Calculated properties

Compound  Symmetry  Method  Mean atomic volume [Å³/atom]
SrAg3As2  R-3m  r²SCAN  24.6